DFT results

compound	space group	functional	remark	formation energy from the elements [eV atom⁻¹]
SrAg2Cu	R3m	PBEsol	-	-0.09
SrTiV₂O₈	No. 164	PBEsol	-	-2.77
ScCdAu₄	No. 216	optB88-vdW	doubtful: it includes the strain energy of another functional's geometry	-0.26
Hf₂Nb₂CN₃	No. 164	WC	-	-1.48
BaPtTlSn₂	No. 44	r2SCAN+SOC	doubtful: it includes the strain energy of another functional's geometry	-0.62
Ti₄In₃	No. 191	r2SCAN	-	-0.08
LiH3S2	C2/m	RPA@r2SCAN	-	-0.53
AuZn₂Ga	No. 160	HSE06	-	-0.08
AuMg4	I4/mmm	r2SCAN+SOC	doubtful: it includes the strain energy of another functional's geometry	-0.26
Sr₂WAlO₆	No. 225	r2SCAN	-	-2.99
Ru₇Rh	No. 42	MACE-MPA-0 (machine-learned potential)	-	0.00
MgCdZnSe₃	No. 1	r2SCAN+rVV10	-	-0.99